Computed values

When Ag2AsGaO4 in P-3m1 is calculated with MS-B86bl, the conduction-band effective mass is 0.47 m_e.
When Ag₂Cl₃Rb in Immm is calculated with r2SCAN, the conduction-band effective mass is 0.38 m_e.